According to PBEsol ΔSCF on r²SCAN+rVV10 geometries, a surface Cu atom (bonded to 9 Cu, and to C of the adsorbate; 0.1 Å above the adsorbate-free surface's top heavy atom; one of 2 alike) beside intact adsorbed tricarbonyl(1,3-cyclohexadiene)ruthenium on bare Cu(111) slab (coverage 1.14 per nm²) (remark: its lab check passed, but had no case like this; at best metastable, as a reacted form is lower) has a Cu 2p3/2 core-level binding energy (CLBE, Fermi-level reference, aligned to one measured peak) of 933.27 eV and a Cu 2p3/2 chemical shift referenced to the substrate's own Cu 2p3/2 line of 0.46 eV.